Computed values

TlSc3N2 [P6_3/mmc, no. 194]
functional: r²SCAN
imaginary part of the interband dielectric function at 3 eV: 5.6
imaginary part of the interband dielectric function at 5 eV: 9.0

NaCdBi [P6_3mc, no. 186]
functional: r2SCAN+rVV10
imaginary part of the interband dielectric function at 0.5 eV: 4.7
imaginary part of the interband dielectric function at 0.75 eV: 4.7
imaginary part of the interband dielectric function at 1 eV: 5.4
imaginary part of the interband dielectric function at 1.25 eV: 10
imaginary part of the interband dielectric function at 1.5 eV: 11
imaginary part of the interband dielectric function at 2 eV: 20

CaMgRu2Ge2 [P4mm]
functional: r²SCAN
imaginary part of the interband dielectric function at 3 eV: 9.7
imaginary part of the interband dielectric function at 5 eV: 9.7

ScPt2B [P6222]
functional: r²SCAN
imaginary part of the interband dielectric function at 3 eV: 14
imaginary part of the interband dielectric function at 5 eV: 11

Ni3Ir2B2 [C2/m]
functional: r²SCAN
imaginary part of the interband dielectric function at 3 eV: 14
imaginary part of the interband dielectric function at 5 eV: 8.8

Pd5CuGa6 [Cmmm]
functional: r²SCAN
imaginary part of the interband dielectric function at 3 eV: 8.8
imaginary part of the interband dielectric function at 5 eV: 7.6

CaLaSe2 [I4_1/amd, no. 141]
functional: r2SCAN+rVV10
imaginary part of the interband dielectric function at 3 eV: 0.72
imaginary part of the interband dielectric function at 5 eV: 8.3

zirconium [P6_3/mmc, no. 194]
functional: r²SCAN
imaginary part of the interband dielectric function at 0.5 eV: 72
imaginary part of the interband dielectric function at 0.75 eV: 81
imaginary part of the interband dielectric function at 1 eV: 48
imaginary part of the interband dielectric function at 1.25 eV: 29
imaginary part of the interband dielectric function at 1.5 eV: 23
imaginary part of the interband dielectric function at 2 eV: 21